Mn<sub>3</sub>VNb<sub>2</sub> (space group #166), (20-25) surface plane; r2SCAN; surface energy σ 2.65 J/m2
Bi<sub>12</sub>Rh<sub>3</sub>Fe (space group #148), (4-3-11) surface plane, without spin polarization; LDA; surface energy σ 0.86 J/m2